Calculated properties

| compound | case | theory | remark | result |
|---|---|---|---|---|
| F on O's site in a stack of orthorhombic Hf0.5Zr0.5O2 between TiN(111) electrodes with 5.6 more O per nm² | 7.1 Å from the electrode's outer plane at interface 1, in the orthorhombic Hf0.5Zr0.5O2, at a site bonded to 2 Hf + 1 Zr, 6.3×10¹³ per cm² | LAK | one site in one model | electrons donated by the defect to the electrode (Bader) 0.01; q_B(F), the net Bader charge -0.82 e |
| La in place of Zr in a stack of (010) monoclinic ZrO2 between (001) TiN electrodes | 2.7 Å from the electrode's outer plane at interface 1, at a site bonded to 1 N + 6 O, 9.2×10¹³ per cm² | r2SCAN | one site in one model | electrons donated by the defect to the electrode (Bader) -0.43; minimum bond length at the La atom (La–O bond) 2.25 angstrom; q_B(La), the net Bader charge 2.17 e |